DFT results

CaMg3O4 [Pm-3m] | rigid-ion Morse (force field) | E_mix (ref. CaO and MgO, both Fm3̄m): 140.5 meV/atom
tetragonal Ca1 Mg1 O2 [P4/mmm] | PET-OMAD-S (machine-learned potential) | E_mix (ref. CaO and MgO, both Fm3̄m): 142.9 meV/atom